DFT results

According to HSE06, a (001)-oriented slab of CuZrHfSi4 (thickness ≈ 7 Å, indices referred to the ordered cell, Au substituted for the outermost Cu) has a calculated band gap of 0.00 eV.

At the SevenNet-l3i5 (machine-learned potential) level, ordered Y3Mg0.5Zn1.5Ga (Cm) shows a transverse speed of sound in a polycrystal of 1.998 km/s and an elastic Debye temperature of 233.2 K.

According to PBEsol, Ir_Fe (q = 0) in IrFeV6 (Pm-3) (32-atom host supercell, chemical potentials taken from the elemental phases) has a formation energy of -1.22 eV.

At the PBEsol level, S substituting for O (4-fold site) in M-type GdTaO4 (C2/c) (1 in 16) shows a lattice constant a of 7.137 Å, a lattice constant b of 11.15 Å, a lattice constant c of 5.151 Å, a mean distance from the doped site to its nearest neighbour of 2.389 Å and a change in volume per atom of 4.728 %.

At the SOGGA level, Sn5InGe6Si4 (P1) (widely separated impurity pair) (remark: doubtful: it includes the strain energy of another functional's geometry) shows an interaction energy of the pair (negative for attraction) of 0.173 eV.

At the r2SCAN+rVV10 level, V_N (q = 0) (site 2 of 2) in Ga4Zr8CN3 (P-3m1) (48-atom host supercell, chemical potentials taken from the elemental phases) shows a formation energy of 4.92 eV.

At the LDA level, As_S (site 1 of 2) in Cd7S4Se3 (R3) (sublattice concentration 1/8) (remark: doubtful) shows a net spin moment of the cell of 0.000 μB and a largest spin moment on one atom of 0.000 μB.

According to HISS, the (110) surface of LaTl5S4 (C2/m) (8.1 Å film) has an electron affinity of 3.37 eV.

According to HLE16, CaSr2O3 (P-3m1) has a mean electronic relative permittivity of 3.269, a long-wavelength refractive index (mean over directions) of 1.808 and a birefringence (extraordinary less ordinary index) of 0.001.

According to optB88-vdW, W_Mo (4-fold site) in CoRuMoSi3 (R3m) (sublattice concentration 1/6) (remark: doubtful: it includes the strain energy of another functional's geometry) has a substitution energy of 0.23 eV.

At the SevenNet-0 (machine-learned potential) level, a neutral Al vacancy (site 2 of 2) in InAl3N4 (Amm2) (32-atom cell, from the pure elements) shows a formation energy of 8.45 eV.

At the MS0 level, InBaTeO6 (11-20) (P312) (5.5 Å thick film) shows a work function of 7.18 eV.

At the r2SCAN level, Pt_Co in Co2IrTi3 (P4/mmm) (sublattice concentration 1/8) (remark: doubtful: it relaxed to a cell whose proportions differ from the given one's by over 8%) shows a substitution energy of -0.77 eV.

According to HISS, NpRh3 (R-3m) has a net magnetic moment of 0.79 μB per atom.

According to PBEsol, Ce2Br5 (001) (P2_1/m) (13.4 Å thick film) has a surface energy of 0.13 J/m².

According to HSE06, FeMnCaSi2 (100) (I-4m2) (3.8 Å thick film) (remark: doubtful: it includes the strain energy of another functional's geometry) has a surface energy of 1.23 J/m².

According to HISS, YCa3 (100) (P4/nmm) (9.4 Å thick film) has a density of states within about 0.2 eV of the Fermi level of 1.011 states/eV per atom.

At the PBEsol level, ordered Hf0.75Zr0.25MnRhGe (P-43m) shows a volume of 14.2 Å³ per atom.

At the LDA level, Cd substituting for Al in BaAgAlH6 (F-43m) (1 in 4) shows a density of states within about 0.4 eV of the Fermi level of 0.093 states/eV per atom.

According to r2SCAN, the (010) surface of LaIrZn (Pnma) (8.3 Å film) has a surface energy of 1.14 J/m².

At the r2SCAN+SOC level, Ga_Si in ZnAg2SiTe4 (I-42m) (sublattice concentration 1/5) (remark: doubtful) shows a substitution energy of -0.86 eV.

At the r2SCAN level, a neutral Pb vacancy (site 3 of 4) in Pb2SnS2Se (Pm) (24-atom cell) shows a calculated gap between filled and empty levels of 0.000 eV.

At the SevenNet-l3i5 (machine-learned potential) level, Al8AgCuIr2Sc4 (Cm) shows a formation energy of -0.67 eV per atom.

At the PBEsol level, H_i (q = 0) in Ga3S4 (I4_1/amd) (28-atom supercell) shows a largest shift of a host atom of 0.434 Å.